Calculated properties

r²SCAN predicts that monoclinic Zr3Co4As4 [#6] has a PDOS(EF) of zirconium 4d orbitals per eV per atom of Zr of 0.38, a PDOS(EF) of cobalt 3d orbitals per eV per atom of Co of 0.60, a PDOS(EF) of arsenic 4s orbitals per eV per atom of As of 0.008 and a PDOS(EF) of arsenic 4p orbitals per eV per atom of As of 0.079.

r²SCAN gives orthorhombic La3AuGe2 [#62] a PDOS(EF) of lanthanum 5d orbitals per eV per atom of La of 0.66, a PDOS(EF) of lanthanum 4f orbitals per eV per atom of La of 0.068, a PDOS(EF) of gold 5d orbitals per eV per atom of Au of 0.064, a PDOS(EF) of germanium 4s orbitals per eV per atom of Ge of 0.009 and a PDOS(EF) of germanium 4p orbitals per eV per atom of Ge of 0.16.

r²SCAN gives orthorhombic Mo3CrB4 [#44] a PDOS(EF) of molybdenum 4d orbitals per eV per atom of Mo of 0.44, a PDOS(EF) of chromium 3d orbitals per eV per atom of Cr of 0.92 and a PDOS(EF) of boron 2p orbitals per eV per atom of B of 0.067.

r²SCAN predicts that monoclinic La2Ni12P5 [#11] has a PDOS(EF) of lanthanum 5d orbitals per eV per atom of La of 0.44, a PDOS(EF) of lanthanum 4f orbitals per eV per atom of La of 0.081, a PDOS(EF) of nickel 3d orbitals per eV per atom of Ni of 0.74 and a PDOS(EF) of phosphorus 3p orbitals per eV per atom of P of 0.40.

r²SCAN gives orthorhombic Zr3NiP2 [#62] a PDOS(EF) of zirconium 4d orbitals per eV per atom of Zr of 0.78, a PDOS(EF) of nickel 3d orbitals per eV per atom of Ni of 0.54 and a PDOS(EF) of phosphorus 3p orbitals per eV per atom of P of 0.084.

r²SCAN predicts that orthorhombic W3Ru3Ir2 [#47] has a PDOS(EF) of tungsten 5d orbitals per eV per atom of W of 0.48, a PDOS(EF) of ruthenium 4d orbitals per eV per atom of Ru of 0.79 and a PDOS(EF) of iridium 5d orbitals per eV per atom of Ir of 0.42.

r²SCAN predicts that LaZrSn [P4/nmm] has a PDOS(EF) of lanthanum 5d orbitals per eV per atom of La of 0.61, a PDOS(EF) of lanthanum 4f orbitals per eV per atom of La of 0.059, a PDOS(EF) of zirconium 4d orbitals per eV per atom of Zr of 0.61, a PDOS(EF) of tin 5s orbitals per eV per atom of Sn of 0.008 and a PDOS(EF) of tin 5p orbitals per eV per atom of Sn of 0.22.

r²SCAN gives hexagonal YCuGa [#187] a PDOS(EF) of yttrium 4d orbitals per eV per atom of Y of 0.78, a PDOS(EF) of copper 3d orbitals per eV per atom of Cu of 0.097, a PDOS(EF) of gallium 4s orbitals per eV per atom of Ga of 0.016 and a PDOS(EF) of gallium 4p orbitals per eV per atom of Ga of 0.43.

r²SCAN predicts that monoclinic Ba4RhPd [#14] has a PDOS(EF) of barium 5d orbitals per eV per atom of Ba of 0.71, a PDOS(EF) of rhodium 4d orbitals per eV per atom of Rh of 0.13 and a PDOS(EF) of palladium 4d orbitals per eV per atom of Pd of 0.039.

r²SCAN gives tetragonal LaZn2Al2 [#139] a PDOS(EF) of lanthanum 5d orbitals per eV per atom of La of 0.57, a PDOS(EF) of lanthanum 4f orbitals per eV per atom of La of 0.071, a PDOS(EF) of zinc 3d orbitals per eV per atom of Zn of 0.010 and a PDOS(EF) of aluminum 3p orbitals per eV per atom of Al of 0.26.

r²SCAN gives tetragonal LaAu4In2 [#139] a PDOS(EF) of lanthanum 5d orbitals per eV per atom of La of 0.52, a PDOS(EF) of lanthanum 4f orbitals per eV per atom of La of 0.089, a PDOS(EF) of gold 5d orbitals per eV per atom of Au of 0.058, a PDOS(EF) of indium 5s orbitals per eV per atom of In of 0.029 and a PDOS(EF) of indium 5p orbitals per eV per atom of In of 0.33.

r²SCAN predicts that orthorhombic TaAl2 [#62] has a PDOS(EF) of tantalum 5d orbitals per eV per atom of Ta of 0.85 and a PDOS(EF) of aluminum 3p orbitals per eV per atom of Al of 0.14.